Task: estimate the HSE06 hybrid DFT result for In5P4Sb (space group Cm).
Answer: volume 27.3 Å³/atom

Q: What does HSE06 hybrid DFT give for Ta₂Ru (space group I4/mmm, No. 139)?
A: The volume is 16.4 Å³/atom.